crystal & space group & functional & result \\
\hline
double perovskite LiSr$_2$ReO$_6$ & #225 & DFT-r2SCAN & band gap pressure coefficient -1.0 meV/GPa; calculated bandgap volume deformation potential α$_V$ 0.10 eV; calculated logarithmic volume derivative of the minimum direct bandgap -0.04 eV; bulk modulus under hydrostatic loading 105 GPa \\
Co1 O12 V5 & #1 & r²SCAN+U & band gap pressure coefficient -24.0 meV/GPa; calculated bandgap volume deformation potential α$_V$ 1.64 eV; calculated logarithmic volume derivative of the minimum direct bandgap 1.21 eV; slope of ln(magnetic moment) vs. ln(volume) -0.07; bulk modulus under hydrostatic loading 68.2 GPa \\